DFT results

| Formula | Case | Theory | Remark | ¹⁷O quadrupolar coupling constant C_Q [MHz] |
|---|---|---|---|---|
| amorphous multicomponent oxide with In, Ga and Zn cations in a mole ratio of 1:2:1 | O atom (bonded to 2 Ga and 2 Zn; 2.89 Å from the defect) at an O vacancy with one H 3.9 Å away (charge -1; as H on metal; the missing O was bonded to 2 Ga and 1 Zn; the metals nearest to the vacant site are Ga at 1.3 Å, Ga at 2.1 Å, In at 2.1 Å, Ga at 3.3 Å and Ga at 3.4 Å) | LAK on r2SCAN geometries | such values missed their lab check; a learned potential made the glass; metals trap two of the electrons, and in HSE06 such forms are almost never as stable as charge +1; the sign means little, as η is near 1 | 2.51 |